Simulation summary

[r²SCAN+rVV10] MnH₃AsO₆ (P1): largest atomic moment = 2.40 μB, magnetisation = 0.00 T, lead of parallel spins over the best other order = -1 meV per magnetic atom
[r²SCAN] MnRh₃P (P4/nmm): largest atomic moment = 3.75 μB, magnetisation = 0.00 T, size of the spin polarisation at Fermi level = 0.0 %, lead of parallel spins over the best other order = -213 meV per magnetic atom
[r²SCAN] cubic perovskite PbMoO3 (Pm-3m): largest atomic moment = 0.84 μB, magnetisation = 0.00 T, size of the spin polarisation at Fermi level = 0.0 %, lead of parallel spins over the best other order = -145 meV per magnetic atom
[r²SCAN+rVV10] CsCuF₄ (P4/mmm): largest atomic moment = 1.06 μB, magnetisation = 0.00 T, lead of parallel spins over the best other order = -268.8 meV per magnetic atom
[r²SCAN] LiYSe (R-3m) (remark: the magnetic order is undecided): largest atomic moment = 0.29 μB, magnetisation = 0.14 T, size of the spin polarisation at Fermi level = 76 %, lead of parallel spins over the best other order = 0.0 meV per magnetic atom
[r²SCAN] CaYH₃F (R3m): largest atomic moment = 0.07 μB, magnetisation = 0.07 T, size of the spin polarisation at Fermi level = 44 %
[r²SCAN+rVV10] KTa₃S₆ (P-62m): largest atomic moment = 0.08 μB, magnetisation = 0.03 T, size of the spin polarisation at Fermi level = 21 %
[r²SCAN+D4] Ti₃H₅Se₈ (P-1) (remark: the magnetic order is undecided): largest atomic moment = 0.26 μB, magnetisation = 0.03 T, size of the spin polarisation at Fermi level = 48 %, lead of parallel spins over the best other order = 2 meV per magnetic atom
[r²SCAN] CaLaAgCd (P4mm) (remark: the magnetic order is undecided): largest atomic moment = 0.08 μB, magnetisation = 0.02 T, size of the spin polarisation at Fermi level = 17 %, lead of parallel spins over the best other order = 2 meV per magnetic atom
[r²SCAN] Sr7Ti9P4O16 (Amm2): largest atomic moment = 0.36 μB, magnetisation = 0.00 T, size of the spin polarisation at Fermi level = 0.0 %, lead of parallel spins over the best other order = -11 meV per magnetic atom
[r²SCAN+rVV10] LaTcOsGe₂ (I-4m2) (remark: the magnetic order is undecided): largest atomic moment = 0.19 μB, magnetisation = 0.03 T, size of the spin polarisation at Fermi level = 10 %, lead of parallel spins over the best other order = 0.0 meV per magnetic atom
[r²SCAN] SrTiGe3 (P63/mmc) (remark: the magnetic order is undecided): largest atomic moment = 0.07 μB, magnetisation = 0.01 T, size of the spin polarisation at Fermi level = 14 %, lead of parallel spins over the best other order = 0.0 meV per magnetic atom
[r²SCAN] filled skutterudite EuOs₄Sb₁₂: largest atomic moment = 6.86 μB, magnetisation = 0.16 T, size of the spin polarisation at Fermi level = 39 %, lead of parallel spins over the best other order = 21 meV per magnetic atom [experiment: saturation moment per atom = 0.353 μB (filled skutterudite, single crystal, printed per Eu)]
[r²SCAN] Ba₆Ge (P-31m): largest atomic moment = 0.26 μB, magnetisation = 0.05 T, size of the spin polarisation at Fermi level = 67 %
[r²SCAN] Zr₂TiCu₃ (R-3m) (remark: the magnetic order is undecided): largest atomic moment = 0.22 μB, magnetisation = 0.08 T, size of the spin polarisation at Fermi level = 20 %, lead of parallel spins over the best other order = 0.0 meV per magnetic atom
[r²SCAN+rVV10] VSeS3 (P-1): largest atomic moment = 1.04 μB, magnetisation = 0.00 T, lead of parallel spins over the best other order = -108 meV per magnetic atom